Computed values

Crystal; Space group; Case; Theory; Remark; Result
CaFe₂SiP; I4mm; -; rev-vdW-DF2; -; near-Fermi-level density of states (DOS, window half-width ≈ 0.4 eV) 0.790 states/eV per atom
CaRu₂P₂; Fmmm; -; DFT (LDA); -; average volume per atom 15.4 Å3/atom
CaMgAgEu; F4̄3m; -; DFT-r2SCAN; not the ground state; "c12 24.54 GPa; c44 19.09 GPa; largest local magnetic moment (spin contribution) 6.980 μB; Poisson's ratio from the Hill-averaged bulk and shear moduli 0.305; longitudinal acoustic velocity (polycrystalline average) 3.180 km/s; isotropic aggregate V_S 1.683 km/s"
MgZnSeS; P1; on the lattice of MgCdSeS; DFT-HSE06; -; lowest q = 0 optical phonon frequency ν_opt (minus sign if imaginary) 62.17 cm-1
FrLiHgS₂; I4̄m2; -; DFT-HSE06; -; computed energy band gap 2.03 eV
ordered Zr₀.₇₅Ti₀.₂₅O₂; P4̄3m; -1.6% biaxial strain in the (001) plane; DFT-r2SCAN; without LO-TO splitting; top zone-centre optical mode 757 cm-1
CaTlSeI; R3m; -; LDA (VWN); -; directionally averaged hole effective mass (harmonic mean) 0.439 mₑ
Ba₂Ca₂IBr₇; Cm; -; HSE06+D3(BJ); -; average volume per atom 36.7 Å3/atom
Ta₆Cd₃Ag; Amm2; -; PET-OMAD-S (machine-learned potential); -; "Voigt–Reuss–Hill shear modulus 55.01 GPa; Young's modulus E in the Hill approximation 145.4 GPa; Poisson's ratio from the Hill-averaged bulk and shear moduli 0.322; longitudinal acoustic velocity (polycrystalline average) 3.869 km/s; isotropic aggregate V_S 1.983 km/s; Debye temperature from elastic constants 251.6 K"
PtAuIn; Imma; -; DFT-HSE06; without LO-TO splitting; top zone-centre optical mode 196 cm-1
BeZnTe₂; I4̄2d; -; DFT-PBEsol; -; ε(0) 10.1
Ba₂Sb; I4/mmm; -; SevenNet-l3i5 (machine-learned potential); -; max. Γ phonon freq. (computed cell) 98.87 cm-1